1. cubic NaPt3O4 [Pm-3n], Pt-site Pd (PdPt), 1/12 substitution: DFT-PBEsol density of electronic states g(E) within roughly 0.4 eV on either side of the Fermi level 0.281 states/eV per atom
2. trigonal CoAu2CuSn4 [P3m1]: rMS-RPBEl density of electronic states g(E) within roughly 0.4 eV on either side of the Fermi level 0.467 states/eV per atom